Simulation summary

crystal	symmetry	case	method	remark	result
chalcopyrite CuGaTe2	-	-0.8% biaxial strain in the (001) plane	PW91	-	ΔE vs. the undeformed cell 0.768 meV per atom; average in-plane stress (σxx + σyy)/2 (tensile > 0) -0.530 GPa
KLiTe	P4/nmm	-1.5% biaxial strain in the (001) plane	r²SCAN+D3(BJ)	-	ΔE vs. the undeformed cell 1.775 meV per atom; average in-plane stress (σxx + σyy)/2 (tensile > 0) -0.647 GPa
HfO8SiTi2	C2/m	-	PBE	doubtful	effective mass of electrons 1.17 m0
ZrPdGe2Si2	C2	on the lattice of ZrNiGe2Si2	PBE	-	average DOS within approximately ±0.2 eV of the Fermi level 0.471 states/eV per atom